First-principles data

We ran r2SCAN+rVV10 on Na(110) [Im-3m] on CuAlSe2(101) [I-42d] and found that its closest atomic contact across the interface is 2.80 Å and its dipole-induced potential shift at the interface is -1.33 eV.
When CaPtO3(010) [Cmcm] on HfSe2(0001) [P-3m1] is calculated with r2SCAN+rVV10, the ideal work of separation is 0.809 J/m2, the closest atomic contact across the interface is 3.03 Å and the dipole-induced potential shift at the interface is -3.04 eV.
We ran HSE06 with r2SCAN's spin-orbit shift on InOBr on Bi2Se3 and found that its calculated E_g(Bi2Se3) is 0.915 eV and its calculated E_g(InOBr) is 3.65 eV.
We ran r2SCAN+rVV10 on 1L PtS2 supported on Re(0001) and found that its rigid work of separation is 1.89 J/m2, its interlayer distance is 2.22 Å, its work function Φ of the contact is 5.21 eV and its vacuum level with the sheet relative to that without it is 0.120 eV.